monoclinic HfO2 [P21/c], Si on Hf's site next to interstitial H, charge 0, spin 1/2, about C1 symmetry, nucleus: O with 1 H at 1.00 Å and 3 Hf at 2.16 to 2.23 Å, 2.89 Å from the atom with the most spin; HSE06 hybrid DFT (remark: this charge is never the stable one); isotropic hyperfine interaction with the oxygen-17 nucleus: -70.3 MHz; A_dip(¹⁷O) (A∥ = A_iso + 2A_dip): -15.4 MHz; e²qQ/h for ¹⁷O: -5.50 MHz; η_EFG: 0.03; atomic spin population (Voronoi partitioning): 0.086 electrons; atomic s spin population ρ_s (PAW sphere): 0.008 electrons